Simulation summary

Task: estimate the r2SCAN with HSE06 band edges result for the S(O) defect in wurtzite beryllium oxide.
Answer: zero phonon line (electron capture at charge +1) 7.77 eV, relaxation energy (electron capture at charge +1) 1.50 eV, mean phonon energy (electron capture at charge +1) 94 meV, lower bound on the Huang Rhys factor (electron capture at charge +1) 15.9, classical barrier to nonradiative capture (electron capture at charge +1) 6.55 eV and emission width at 300 K (electron capture at charge +1) 0.91 eV